Simulation summary

amorphous InGaZnO4, Ga atom (bonded to 4 O; 3.96 Å from the defect) at interstitial H (charge +1; as a hydroxyl; nearest metals In at 2.4 Å, Zn at 2.5 Å, Zn at 2.6 Å, In at 2.6 Å and Ga at 2.7 Å)
functional: LAK on r²SCAN geometries
remark: such values missed their lab check; a learned potential made the glass
quadrupole coupling C_Q of ⁷¹Ga: -19.4 MHz